Calculated properties

Task: estimate the r2SCAN result for the (110) surface of ScV2 in I4/mmm (11.2 Å film).
Answer: surface energy 2.11 J/m²